{"compound": "Sb/ZnSe (001) interface", "method": "DFT-r2SCAN", "interface energy [J/m^2]": 0.687}
{"compound": "Au on InAs(110)", "method": "DFT-r2SCAN", "interface energy [J/m^2]": 0.498}
{"compound": "VSi2 on SiGe(110)", "method": "DFT-r2SCAN", "interface energy [J/m^2]": 1.75}
{"compound": "Ti5Ge3/CdSe (10-10) interface", "method": "DFT-r2SCAN", "interface energy [J/m^2]": 0.254}